- corundum (Al$_2$O$_3$), point defect Mn$_{\mathrm{Al}}$, charge -1, spin 5/2, about C3 symmetry, nucleus: O with 3 Al at 1.80 to 1.92 Å and 1 Mn at 1.99 Å, 1.99 Å from the atom with the most spin, mean of 3 alike: r²SCAN on HSE06 geometries electric quadrupole interaction constant eQV_zz/h of O-17 2.03 MHz, atomic spin population (Voronoi partitioning) 0.080 electrons
- monoclinic HfO2 in P21/c, C on O's site next to Ti on Hf's site, charge +1, spin 1/2, on the O site with 3 Hf at a mean 2.08 Å, about C1 symmetry, nucleus: O with 2 Hf at 2.01 to 2.02 Å and 1 Ti at 2.23 Å, 2.59 Å from the atom with the most spin: r²SCAN on HSE06 geometries (remark: this charge is never the stable one; the sign means little, as η is near 1) electric quadrupole interaction constant eQV_zz/h of O-17 0.57 MHz